Relaxed structures from a DFT study of Ta on Si's site at the 90° Shockley partial in Si (Fd-3m)

They can include metastable forms and reference structures, such as a clean host or a free molecule. Learned potentials proposed many of the starting structures, and made any amorphous part.

The defect in the dipole's cell (Si575Ta, charge -1), relaxed in r2SCAN:
576
Lattice="18.8433 -18.9121 -0.0004 21.0148 18.9121 -0.0003 0 0 15.3992" pbc="T T T"
Si 16.447 -13.006 0.035
Si 23.083 -12.993 0.042
Si 18.663 -12.213 0.032
Si 25.255 -12.156 0.038
Si 11.926 -9.872 0.024
Si 7.477 -6.667 0.045
Si 9.707 -5.796 0.042
Si 30.704 3.327 0.029
Si 30.713 5.754 0.031
Si 32.94 6.636 0.036
Si 26.253 9.051 0.005
Si 28.496 9.844 0.026
Si 21.754 12.208 0.027
Si 17.328 13.013 0.019
Si 23.97 12.994 0.04
Si 21.01 -16.156 0.089
Si 16.538 -15.366 0.067
Si 9.699 -3.378 0.064
Si 31.765 -2.857 0.069
Si 5.072 -2.753 0.099
Si 37.899 -0.399 0.133
Si 35.338 2.734 0.071
Si 8.65 2.902 0.127
Si 4.342 3.567 0.095
Si 17.221 15.362 0.054
Si 23.875 15.354 0.077
Si 19.403 16.161 0.068
Si 4.749 -0.395 0.247
Si 2.494 0.4 0.171
Si 35.61 0.376 0.159
Si 31.258 -0.59 0.443
Si 9.096 0.622 0.528
Si 11.365 0.633 1.424
Si 29.046 -0.607 1.549
Si 15.748 -0.394 1.702
Si 26.431 -3.587 1.837
Si 13.151 -3.477 1.825
Si 19.896 -3.543 1.845
Si 28.645 -2.899 1.817
Si 15.452 -2.742 1.825
Si 22.129 -2.738 1.846
Si 22.388 -0.386 1.808
Si 18.012 0.399 1.775
Si 24.634 0.407 1.789
Si 18.283 2.751 1.825
Si 11.778 2.917 1.784
Si 20.521 3.549 1.843
Si 13.992 3.607 1.805
Si 14.05 5.948 1.842
Si 15.292 -9.848 1.924
Si 21.945 -9.847 1.92
Si 28.52 -9.792 1.872
Si 17.523 -9.061 1.916
Si 24.14 -9.038 1.914
Si 30.735 -6.781 1.869
Si 17.557 -6.697 1.879
Si 24.162 -6.694 1.88
Si 32.911 -5.964 1.935
Si 13.086 -5.86 1.878
Si 19.789 -5.903 1.877
Si 26.367 -5.924 1.862
Si 24.959 2.751 1.856
Si 27.258 3.492 1.876
Si 20.627 5.908 1.874
Si 27.33 5.865 1.904
Si 29.596 6.609 1.949
Si 16.253 6.725 1.852
Si 22.861 6.696 1.888
Si 9.686 6.804 1.864
Si 16.269 9.074 1.872
Si 22.896 9.06 1.918
Si 11.903 9.817 1.87
Si 25.128 9.844 1.933
Si 18.474 9.857 1.905
Si 18.435 12.21 1.935
Si 17.691 -16.15 1.997
Si 19.889 -15.355 2.003
Si 13.089 -13.032 1.967
Si 19.784 -12.999 1.963
Si 15.315 -12.22 1.956
Si 21.981 -12.201 1.96
Si 10.814 -9.038 1.951
Si 10.829 -6.631 1.955
Si 6.321 -5.894 1.975
Si 32.85 -3.635 1.979
Si 6.249 -3.52 2.012
Si 34.986 -2.762 2.001
Si 8.47 -2.653 2.025
Si 39.011 0.402 2.044
Si 31.952 2.642 1.993
Si 5.441 2.767 2.031
Si 34.174 3.509 1.989
Si 7.568 3.663 2.039
Si 7.508 5.995 1.969
Si 29.611 9.017 1.951
Si 25.106 12.214 1.962
Si 20.636 13.001 1.952
Si 20.533 15.357 1.984
Si 22.732 16.147 2.003
Si 1.409 -0.404 2.073
Si 34.608 -0.417 2.143
Si 5.814 0.42 2.198
Si 32.318 0.303 2.29
Si 8.094 -0.312 2.385
Si 12.377 -0.302 3.422
Si 28.06 0.301 3.555
Si 14.671 0.411 3.599
Si 12.027 -2.647 3.741
Si 19.084 -0.397 3.715
Si 25.761 -0.394 3.666
Si 21.341 0.408 3.742
Si 14.996 2.758 3.724
Si 10.774 3.762 3.736
Si 18.64 -9.844 3.846
Si 25.225 -9.822 3.843
Si 14.169 -9.055 3.846
Si 20.853 -9.048 3.841
Si 27.421 -9.044 3.801
Si 14.199 -6.673 3.808
Si 20.886 -6.689 3.806
Si 27.425 -6.724 3.789
Si 29.643 -6.046 3.787
Si 16.453 -5.904 3.8
Si 23.1 -5.885 3.802
Si 29.649 -3.743 3.759
Si 16.553 -3.54 3.759
Si 23.207 -3.528 3.771
Si 18.813 -2.749 3.766
Si 25.43 -2.738 3.757
Si 28.398 2.652 3.777
Si 21.605 2.76 3.771
Si 23.865 3.547 3.785
Si 17.217 3.556 3.75
Si 17.314 5.919 3.784
Si 23.967 5.909 3.813
Si 10.779 6.068 3.777
Si 12.997 6.749 3.776
Si 19.535 6.702 3.801
Si 26.221 6.678 3.831
Si 12.999 9.07 3.797
Si 19.565 9.059 3.83
Si 15.201 9.833 3.816
Si 21.782 9.849 3.846
Si 15.175 12.159 3.844
Si 21.006 -16.155 3.937
Si 16.559 -15.354 3.918
Si 16.459 -12.994 3.885
Si 23.083 -12.993 3.892
Si 18.673 -12.205 3.883
Si 25.254 -12.156 3.888
Si 11.931 -9.859 3.876
Si 7.477 -6.665 3.896
Si 9.707 -5.796 3.893
Si 9.698 -3.377 3.915
Si 31.785 -2.89 3.927
Si 5.068 -2.754 3.947
Si 35.365 2.751 3.922
Si 30.733 3.375 3.894
Si 4.339 3.566 3.945
Si 30.72 5.787 3.885
Si 32.951 6.655 3.888
Si 26.253 9.056 3.857
Si 28.496 9.846 3.878
Si 21.75 12.209 3.876
Si 17.347 12.995 3.869
Si 23.967 12.993 3.891
Si 17.258 15.346 3.907
Si 23.87 15.354 3.927
Si 19.432 16.155 3.919
Si 37.978 -0.397 3.983
Si 2.484 0.399 4.01
Si 35.736 0.4 4.012
Si 8.648 2.899 3.977
Si 4.742 -0.396 4.091
Si 31.332 -0.613 4.282
Si 9.093 0.62 4.38
Si 11.361 0.632 5.276
Si 29.12 -0.594 5.411
Si 15.744 -0.393 5.552
Si 18.004 0.402 5.625
Si 24.735 0.396 5.636
Si 11.776 2.916 5.637
Si 28.52 -9.79 5.723
Si 30.736 -6.769 5.725
Si 17.563 -6.692 5.73
Si 24.172 -6.685 5.73
Si 13.085 -5.859 5.729
Si 19.797 -5.898 5.728
Si 26.378 -5.91 5.712
Si 26.453 -3.57 5.686
Si 13.149 -3.476 5.676
Si 19.909 -3.537 5.693
Si 28.673 -2.882 5.67
Si 15.449 -2.741 5.676
Si 22.148 -2.732 5.695
Si 22.452 -0.385 5.655
Si 24.982 2.746 5.699
Si 18.281 2.754 5.675
Si 27.278 3.479 5.705
Si 13.99 3.606 5.658
Si 20.521 3.551 5.698
Si 14.049 5.947 5.7
Si 20.626 5.911 5.726
Si 27.339 5.856 5.746
Si 16.252 6.724 5.721
Si 22.861 6.697 5.741
Si 9.685 6.806 5.714
Si 11.901 9.825 5.723
Si 13.1 -13.024 5.816
Si 19.789 -12.995 5.815
Si 15.324 -12.213 5.807
Si 21.985 -12.197 5.812
Si 15.298 -9.843 5.775
Si 21.95 -9.841 5.771
Si 17.529 -9.056 5.767
Si 10.815 -9.037 5.804
Si 24.146 -9.03 5.765
Si 10.828 -6.63 5.807
Si 32.932 -6.006 5.774
Si 6.319 -5.894 5.826
Si 32.895 -3.693 5.806
Si 35.013 -2.776 5.836
Si 31.98 2.65 5.836
Si 34.193 3.519 5.84
Si 7.508 5.996 5.82
Si 29.599 6.617 5.803
Si 29.611 9.022 5.804
Si 16.27 9.072 5.759
Si 22.894 9.061 5.77
Si 25.129 9.841 5.787
Si 18.475 9.854 5.762
Si 18.439 12.205 5.795
Si 25.105 12.213 5.815
Si 20.638 13 5.808
Si 20.537 15.355 5.846
Si 17.697 -16.147 5.853
Si 19.893 -15.352 5.857
Si 6.246 -3.519 5.862
Si 8.467 -2.653 5.875
Si 1.43 -0.402 5.933
Si 34.705 -0.421 5.947
Si 39.045 0.408 5.907
Si 5.439 2.768 5.881
Si 7.567 3.663 5.889
Si 22.735 16.147 5.86
Si 32.463 0.322 6.039
Si 5.804 0.419 6.047
Si 8.086 -0.313 6.236
Si 12.374 -0.304 7.272
Si 14.666 0.409 7.449
Si 25.856 -0.39 7.544
Si 28.198 0.303 7.499
Si 27.435 -6.713 7.639
Si 29.647 -6.012 7.642
Si 16.452 -5.905 7.649
Si 29.678 -3.703 7.619
Si 16.554 -3.541 7.607
Si 23.224 -3.52 7.62
Si 18.816 -2.749 7.612
Si 25.451 -2.724 7.607
Si 12.025 -2.648 7.592
Si 19.093 -0.397 7.554
Si 21.357 0.404 7.574
Si 28.41 2.655 7.614
Si 14.995 2.755 7.575
Si 21.616 2.756 7.618
Si 17.216 3.549 7.603
Si 23.883 3.536 7.632
Si 10.773 3.767 7.587
Si 17.318 5.908 7.64
Si 10.779 6.074 7.629
Si 12.996 6.761 7.629
Si 16.459 -12.998 7.737
Si 23.086 -12.989 7.743
Si 18.673 -12.205 7.735
Si 25.257 -12.151 7.739
Si 11.932 -9.866 7.727
Si 18.642 -9.844 7.697
Si 25.231 -9.816 7.694
Si 14.168 -9.058 7.696
Si 20.857 -9.045 7.692
Si 27.426 -9.034 7.651
Si 7.475 -6.665 7.747
Si 14.199 -6.675 7.658
Si 20.893 -6.686 7.656
Si 23.11 -5.877 7.652
Si 9.706 -5.796 7.744
Si 31.852 -2.935 7.73
Si 30.731 3.353 7.742
Si 30.727 5.771 7.73
Si 23.971 5.901 7.662
Si 32.952 6.644 7.739
Si 19.535 6.703 7.653
Si 26.229 6.657 7.68
Si 26.255 9.042 7.708
Si 12.996 9.085 7.654
Si 19.567 9.061 7.686
Si 28.494 9.846 7.729
Si 15.187 9.878 7.693
Si 21.783 9.85 7.698
Si 15.147 12.221 7.745
Si 21.752 12.21 7.731
Si 17.341 12.999 7.724
Si 23.968 12.996 7.744
Si 21.01 -16.153 7.791
Si 16.555 -15.357 7.774
Si 9.696 -3.377 7.765
Si 5.069 -2.752 7.801
Si 37.989 -0.394 7.836
Si 35.361 2.74 7.777
Si 8.648 2.902 7.828
Si 4.342 3.569 7.796
Si 17.245 15.343 7.769
Si 23.872 15.356 7.781
Si 19.422 16.156 7.777
Si 31.511 -0.649 7.938
Si 2.485 0.4 7.875
Si 35.751 0.396 7.86
Si 4.742 -0.394 7.951
Si 9.09 0.622 8.228
Si 11.359 0.632 9.125
Si 29.462 -0.512 9.334
Si 15.746 -0.395 9.397
Si 13.15 -3.478 9.524
Si 19.905 -3.543 9.539
Si 26.505 -3.533 9.523
Si 28.719 -2.774 9.522
Si 15.45 -2.743 9.524
Si 22.144 -2.738 9.538
Si 22.439 -0.39 9.497
Si 18.008 0.397 9.467
Si 24.722 0.381 9.467
Si 18.285 2.749 9.523
Si 11.775 2.915 9.486
Si 20.523 3.549 9.541
Si 13.989 3.605 9.506
Si 14.05 5.946 9.546
Si 15.285 -9.864 9.624
Si 21.957 -9.835 9.621
Si 28.525 -9.775 9.574
Si 17.518 -9.068 9.616
Si 24.154 -9.018 9.614
Si 17.557 -6.702 9.578
Si 24.19 -6.669 9.579
Si 30.734 -6.736 9.584
Si 13.084 -5.862 9.578
Si 19.791 -5.904 9.574
Si 26.399 -5.879 9.558
Si 24.99 2.73 9.554
Si 27.297 3.441 9.557
Si 27.341 5.831 9.604
Si 20.628 5.909 9.574
Si 29.594 6.606 9.64
Si 16.253 6.722 9.568
Si 22.863 6.696 9.587
Si 9.688 6.817 9.565
Si 16.27 9.07 9.605
Si 22.896 9.06 9.619
Si 25.13 9.841 9.633
Si 11.902 9.852 9.576
Si 18.473 9.86 9.614
Si 17.698 -16.149 9.705
Si 19.894 -15.351 9.708
Si 13.075 -13.078 9.666
Si 19.79 -12.994 9.666
Si 15.303 -12.242 9.656
Si 21.988 -12.192 9.662
Si 10.814 -9.041 9.652
Si 10.828 -6.632 9.656
Si 6.319 -5.893 9.677
Si 32.891 -5.871 9.676
Si 6.247 -3.518 9.714
Si 34.981 -2.776 9.694
Si 8.467 -2.651 9.726
Si 31.934 2.511 9.663
Si 5.442 2.771 9.732
Si 34.152 3.444 9.705
Si 7.57 3.668 9.74
Si 7.512 6.002 9.67
Si 29.611 9.017 9.653
Si 18.435 12.213 9.651
Si 25.106 12.213 9.663
Si 20.636 13.002 9.66
Si 20.535 15.358 9.699
Si 22.733 16.15 9.712
Si 32.781 -3.511 9.783
Si 1.414 -0.401 9.795
Si 34.732 -0.427 9.803
Si 39.02 0.403 9.781
Si 32.452 0.14 9.88
Si 5.809 0.422 9.901
Si 8.089 -0.311 10.087
Si 12.376 -0.304 11.12
Si 14.67 0.408 11.296
Si 12.027 -2.648 11.44
Si 25.759 -0.45 11.393
Si 19.083 -0.401 11.399
Si 28.02 0.258 11.375
Si 21.339 0.404 11.412
Si 14.997 2.754 11.422
Si 17.218 3.548 11.449
Si 10.774 3.767 11.436
Si 18.635 -9.852 11.546
Si 25.24 -9.801 11.542
Si 14.162 -9.068 11.544
Si 20.85 -9.053 11.54
Si 27.436 -9.004 11.499
Si 14.195 -6.682 11.506
Si 20.884 -6.695 11.503
Si 27.453 -6.674 11.489
Si 16.449 -5.911 11.497
Si 23.099 -5.893 11.499
Si 29.663 -5.938 11.493
Si 29.701 -3.607 11.471
Si 16.552 -3.545 11.455
Si 23.207 -3.54 11.465
Si 18.814 -2.754 11.458
Si 25.44 -2.782 11.456
Si 28.372 2.605 11.513
Si 21.611 2.756 11.463
Si 23.875 3.539 11.473
Si 17.319 5.907 11.486
Si 23.97 5.902 11.507
Si 10.78 6.074 11.476
Si 19.536 6.702 11.501
Si 26.226 6.664 11.523
Si 12.997 6.758 11.474
Si 12.997 9.081 11.494
Si 19.567 9.061 11.534
Si 21.784 9.85 11.546
Si 15.186 9.875 11.53
Si 21.011 -16.152 11.641
Si 16.55 -15.366 11.621
Si 16.449 -13.008 11.587
Si 23.09 -12.984 11.593
Si 18.664 -12.212 11.584
Si 25.262 -12.14 11.587
Si 11.924 -9.878 11.574
Si 7.477 -6.666 11.596
Si 9.707 -5.796 11.592
Si 9.698 -3.377 11.614
Si 31.644 -2.325 11.575
Ta 30.641 0.523 11.61
Si 35.359 2.717 11.627
Si 30.738 3.326 11.577
Si 4.344 3.573 11.646
Si 30.704 5.769 11.576
Si 32.943 6.625 11.585
Si 26.255 9.046 11.553
Si 28.495 9.844 11.577
Si 15.142 12.217 11.568
Si 21.752 12.21 11.58
Si 17.332 13.01 11.578
Si 23.969 12.995 11.592
Si 17.234 15.36 11.619
Si 23.872 15.355 11.631
Si 19.416 16.157 11.629
Si 5.069 -2.751 11.651
Si 37.948 -0.399 11.715
Si 2.485 0.401 11.728
Si 8.65 2.902 11.677
Si 4.742 -0.394 11.801
Si 35.684 0.371 11.764
Si 9.096 0.622 12.078
Si 11.364 0.633 12.974
Si 15.745 -0.396 13.247
Si 29.012 -0.567 13.337
Si 22.407 -0.39 13.336
Si 18.007 0.396 13.316
Si 24.669 0.394 13.312
Si 11.777 2.916 13.334
Si 28.523 -9.776 13.418
Si 17.555 -6.703 13.428
Si 24.162 -6.696 13.43
Si 30.731 -6.747 13.407
Si 13.084 -5.863 13.426
Si 19.788 -5.907 13.424
Si 26.365 -5.923 13.416
Si 32.865 -5.83 13.444
Si 26.434 -3.592 13.405
Si 13.15 -3.479 13.373
Si 19.901 -3.545 13.388
Si 32.749 -3.448 13.414
Si 28.628 -2.865 13.392
Si 15.45 -2.744 13.373
Si 22.139 -2.741 13.386
Si 18.284 2.747 13.37
Si 24.971 2.741 13.396
Si 20.522 3.548 13.389
Si 27.273 3.475 13.43
Si 13.991 3.605 13.355
Si 14.051 5.946 13.393
Si 20.629 5.908 13.421
Si 27.331 5.852 13.449
Si 16.254 6.722 13.414
Si 22.863 6.696 13.435
Si 9.688 6.817 13.411
Si 16.27 9.071 13.444
Si 11.903 9.844 13.413
Si 13.067 -13.075 13.516
Si 19.784 -13 13.514
Si 15.297 -12.243 13.505
Si 21.981 -12.201 13.51
Si 15.283 -9.865 13.473
Si 21.945 -9.847 13.469
Si 17.516 -9.07 13.465
Si 10.814 -9.043 13.5
Si 24.14 -9.037 13.463
Si 10.828 -6.634 13.504
Si 6.321 -5.893 13.525
Si 34.953 -2.75 13.537
Si 31.918 2.538 13.527
Si 34.145 3.451 13.525
Si 7.512 6.002 13.517
Si 29.592 6.601 13.504
Si 29.611 9.013 13.499
Si 22.897 9.059 13.466
Si 25.13 9.841 13.48
Si 18.472 9.86 13.461
Si 18.434 12.214 13.495
Si 25.108 12.212 13.511
Si 20.635 13.002 13.508
Si 20.532 15.357 13.546
Si 17.692 -16.152 13.554
Si 19.889 -15.355 13.557
Si 6.25 -3.519 13.562
Si 8.47 -2.652 13.575
Si 1.414 -0.403 13.645
Si 34.492 -0.426 13.65
Si 39.017 0.401 13.631
Si 5.444 2.771 13.581
Si 7.571 3.668 13.588
Si 22.731 16.148 13.561
Si 32.091 0.134 13.687
Si 5.814 0.422 13.748
Si 8.093 -0.312 13.935
Si 12.379 -0.304 14.97
Si 14.673 0.408 15.148
Si 27.918 0.325 15.175
Si 27.422 -6.728 15.34
Si 29.639 -6.048 15.338
Si 16.45 -5.908 15.347
Si 29.641 -3.748 15.309
Si 16.552 -3.543 15.305
Si 23.19 -3.537 15.324
Si 18.814 -2.752 15.31
Si 25.405 -2.749 15.313
Si 12.028 -2.649 15.29
Si 19.081 -0.398 15.252
Si 25.672 -0.4 15.253
Si 21.336 0.406 15.269
Si 14.997 2.754 15.272
Si 21.607 2.757 15.314
Si 17.22 3.544 15.298
Si 23.869 3.542 15.325
Si 10.775 3.768 15.284
Si 17.32 5.903 15.331
Si 10.78 6.075 15.323
Si 19.537 6.7 15.349
Si 12.998 6.759 15.321
Si 12.996 9.082 15.337
Si 18.633 -9.852 15.395
Si 25.225 -9.823 15.392
Si 14.164 -9.063 15.393
Si 20.848 -9.055 15.389
Si 27.421 -9.046 15.35
Si 14.196 -6.679 15.356
Si 20.879 -6.696 15.355
Si 23.092 -5.892 15.351
Si 28.361 2.649 15.358
Si 23.967 5.906 15.359
Si 26.221 6.672 15.377
Si 19.568 9.058 15.379
Si 21.785 9.848 15.394
Si 15.179 9.897 15.353
Si 15.13 12.25 15.364
